Computed values

At the DFT (PBEsol) level, Au2GaSn2Sb in P-4m2 shows a lattice parameter a of 4.640 Å, a c-axis lattice parameter of 6.590 Å, a ρ$_{calc}$ of 9.633 g cm⁻³, a nearest-neighbor distance averaged over all atoms of 2.824 Å and an average distance between Sb and its 10 nearest neighbours of 3.137 Å.
According to DFT (PBE), hexagonal TaWN$_{2}$ in P-6m2 has an electronic DOS in a window of about ±0.2 eV centered on the Fermi energy of 0.419 states/eV per atom and a mean Fermi speed of 5.561 10⁵ m/s.